compound & space group & system & theory & remark & result \\
\hline
surface reaction CH$_{3}$N_ads → CH$_{2}$N_ads + H_ads on Al$_{3}$Sc(111), Al/Sc termination & - & - & harmonic transition-state theory on rev-vdW-DF2 & this method missed its lab check on barriers & decadic logarithm of the forward rate coefficient in s⁻¹ at 200 °C 4.4; decadic logarithm of the forward rate coefficient in s⁻¹ at 300 °C 5.9; decadic logarithm of the forward rate coefficient in s⁻¹ at 400 °C 7.0; log10 k$_{b}$ (s⁻¹ per site, unit coverages) at 300 °C 10.2 \\
zinc-blende GaAs & F-43m & Au on Ga's site, charge -2, no free-carrier scattering & HSE06 (partly with r²SCAN force constants) + T-matrix and Boltzmann transport & the same calculation in r2SCAN missed its lab check on dopants that give free carriers; the defect's scattering is probably a little low; from a small supercell, whose images affect the defect strongly & phononic thermal conductivity at 300 K with 1 × 10¹⁷ defects per cubic centimeter 45.9 W m⁻¹ K⁻¹; k$_{L}$ (300 K, defect conc. 1e18 cm⁻³) 44.2 W m⁻¹ K⁻¹; κ$_{lat}$(300 K) at a defect concentration of 1×10¹⁹ cm⁻³ 37.8 W m⁻¹ K⁻¹; phononic thermal conductivity at 300 K with 1 × 10²⁰ defects per cubic centimeter 22.7 W m⁻¹ K⁻¹; phonon thermal conductivity at 300 K and a defect density of 1 × 10²¹ cm⁻³ 8.63 W m⁻¹ K⁻¹ \\